Crystal	Symmetry	Method	Result	lab value
K2PdF4	P4/mmm	derived from G₀W₀@HSE06	G0W0 correction to the HSE06 band gap 2.56 eV	-
TiWN2	P63/mmc	DFT (r2SCAN)	heat of formation -1.1 eV per atom	-
CaGeN2	I-42d	DFT (r2SCAN)	mass density 4.45 g/cc; crystal binding energy relative to isolated atoms 4.68 eV per atom	-
EuBi2O4Cl	P4/mmm	r2SCAN+rVV10	mass density 8.29 g/cc; E_compound − E_competing phases -92 meV atom⁻¹; crystal binding energy relative to isolated atoms 4.62 eV per atom	-
ScTiCu2	Fm-3m	DFT (r2SCAN)	net magnetic moment μ 0.0 μB per atom	-
CsCo2Cl5	P31m	r2SCAN+U+rVV10 fit to orders, mean field	MFA antiferromagnetic transition temperature T_N by energy-mapping analysis 43 K	-
Co4H	P-3m1	DFT (r2SCAN)	heat of formation 0.0 eV per atom	-
CaNbO2N	Pmc21	hybrid DFT (HSE06)	volume per atom 12 Å³ per atom	-
NaOCN	R3m	DD-r2SCANH	calculated E_gap 8.7 eV	-
PbGd2O2	I4/mmm	DFT (r2SCAN)	shear modulus G 33 GPa; Young modulus 85 GPa	-
Eu2SnS4	Ama2	DFT-PBE	maximum local magnetic moment 6.77 μB; spontaneous magnetization 0.88 T; energy change from FM to the most stable non-FM ordering 1 meV per magnetic atom	-
rhombohedral Ni3Se2	-	DFT-PBE	shear modulus G 47 GPa; Young modulus 124 GPa	-
OsOCl3	P42/mnm	r2SCAN+rVV10	net magnetic moment μ 0.0 μB per atom	-
TiTaP	P-62m	DFT (r2SCAN)	calculated E_gap 0.0 eV	-
FeSO4	I41/amd	DFT (r2SCAN)	maximum local magnetic moment 3.55 μB; spontaneous magnetization 0.00 T; energy change from FM to the most stable non-FM ordering -10.6 meV per magnetic atom	FeSO4 (CrVO4 type, Cmcm): ordered moment = 4.1 μB (for Fe)
CsLiNb2O6	P-3	r2SCAN+rVV10	heat of formation -2.8 eV per atom	-
TiGeTe3	Pnma	r2SCAN+D4	heat of formation -0.5 eV per atom	-
BaP2N4	P-31m	DFT (r2SCAN)	shear modulus G 68 GPa; Young modulus 172 GPa	-
MgZr2Nb5	P4/mmm	DFT (r2SCAN)	volume per atom 20 Å³ per atom	-
K2CuMnFeS4	P4222	DFT (r2SCAN)	maximum local magnetic moment 3.93 μB; spontaneous magnetization 0.00 T; energy change from FM to the most stable non-FM ordering -281 meV per magnetic atom	-
NH4PCl4	P21	PBE+D3	heat of formation -0.7 eV per atom	-
GdZnPO	R-3m	hybrid DFT (HSE06)	mass density 6.59 g/cc	-
KNbB2O6	Pmn21	DFT (r2SCAN)	volume per atom 14 Å³ per atom	-
Ir3TeBr7	Cm	hybrid DFT (HSE06)	calculated min. direct gap 2.09 eV	-